Calculations on the gas-phase dissociation Ru(allyl)2(cod) → Ru(allyl)(cod) + allyl (cod: 1,5-cyclooctadiene) with B2GP-PLYP-D3(BJ)//ωB97X-D3(BJ) (remark: not checked against measurements) yield a BDE(0 K) of 2.86 eV.

Calculations on the splitting of IBr(g) into atomic iodine and atomic bromine with CCSD(T)//ωB97X-D3(BJ) (remark: not checked against measurements) yield a BDE(0 K) of 1.67 eV.